Computed values

α-AlF3(01-12), 5c site, ligand transfer F* + SiCl4 → Cl* + SiFCl3, which hands Cl to a top Al atom (originally bonded to 5 F; already with 1 Cl in place of as many F), 1.92 nm² supercell
functional: HSE06-D3(BJ)//r²SCAN+rVV10
remark: not checked against measurements; other bonds change too
reaction energy (from the separated reactants to the adsorbed products, before desorption): -0.12 eV

reaction HI* → H* + I* on Ru(0001) precovered with 1.9 chd per nm², 1.59 nm² cell, chd: 1,3-cyclohexadiene
functional: harmonic transition-state theory on optB88-vdW//rev-vdW-DF2
remark: the same calculation in rev-vdW-DF2 missed its lab check on clean surfaces' barriers; the saddle is mainly another motion than the bond's breaking
log10 of the forward rate constant in s⁻¹ (200 °C): 13.0
log10 of the forward rate constant in s⁻¹ (300 °C): 13.1
log10 of the forward rate constant in s⁻¹ (400 °C): 13.1
log10 of the backward rate constant in s⁻¹ (300 °C, per site at unit coverages): -6.6